Within r²SCAN, Ge_{P} (site 4 of 6) in ordered Ga0.125Al0.875P (Pm) (1 in 16) is found to have a cell parameter a of 6.402 Å, a lattice parameter b of 7.714 Å, a c-axis length of 6.715 Å, an average nearest-neighbor distance at the 4-coordinate dopant site of 2.439 Å and an atomic volume change ΔΩ/Ω0 of 0.943 %.
Within GGA-PBE, ZrSc2N3 (Immm) is found to have a density of states N(E) averaged over approximately EF ± 0.4 eV of 0.184 states/eV per atom.
Within GGA-PBEsol, Cu_{Ni} in PdNiGeSi (Pmc21) (1 in 8) is found to have a cell parameter a of 3.418 Å, a lattice parameter b of 5.918 Å, a c-axis length of 5.492 Å, an average nearest-neighbor distance at the 6-coordinate dopant site of 2.450 Å and an atomic volume change ΔΩ/Ω0 of 0.668 %.
MoCoAl10 (R-3) was studied in LDA, where its density of states N(E) averaged over approximately EF ± 0.4 eV equals 0.453 states/eV per atom.
Within r2SCAN+D3(BJ)-ATM, ZnWO4 (P2/c) is found to have a calculated largest energy gap near the Fermi level of 3.300 eV and a calculated energy gap between occupied and unoccupied states of 3.300 eV.
Within PBE+D3(BJ), In substituting for Cu in CuSnO2 (P4mm) (1 in 8) is found to have a substitution energy E_sub of -2.09 eV.
Within MACE-MPA-0 (machine-learned potential), Li4ClF3 (Pm-3m) is found to have a mean atomic volume of 11.2 Å³ per atom.
Experiment gives undoped Si3N4 (amorphous) a band gap of 5.0 eV (stoichiometric). C substituting for N (site 1 of 2) in beta-Si3N4 (P63/m) (12.5% C) was studied in r²SCAN, where its calculated largest energy gap near the Fermi level equals 2.673 eV and its calculated energy gap between occupied and unoccupied states equals 0.000 eV.
A sheet of HfZrTa2Se8 was studied in r²SCAN, where its workfunction equals 4.93 eV.
Within SevenNet-l3i5+D3(BJ) (machine-learned potential), Hf_{i}⁰ in t-hafnium dioxide (under +3% of biaxial strain in the (001) plane, 24-atom cell, O-rich) is found to have a formation energy E_f of 14.99 eV.
Within PBE+D3(BJ), Bi2Sb4Te9 (P-3m1) is found to have a ΔEf of -0.16 eV/atom.
The (001) surface of InScO3 (C2/m) (13.1 Å film) was studied in GGA-PBEsol, where its calculated VBM–CBM gap equals 2.74 eV.
Within HSE06@PBE, a (010) film of Ga2AlAsSb2 (about 9 Å thick ({100} on the underlying tetragonal axes)) is found to have an ionisation energy of 4.97 eV.
In experiments on the (001) surface of Ni (Fm-3m), the work function is 5.22 eV ((001) face). Within GGA-PBE, the (001) surface of Ni (nickel) (21.1 Å film) is found to have a workfunction of 4.92 eV.
Fe4NiPd3B8 (Cm) was studied in revPBE, where its ΔEf equals -0.19 eV/atom.
Nb_{Mo} (site 1 of 3) in ordered MoS1.5Se0.5 (P-6m2) (1 in 12) was studied in MACE-MPA-0+D3(BJ) (machine-learned potential), where its substitution energy E_sub equals -0.41 eV.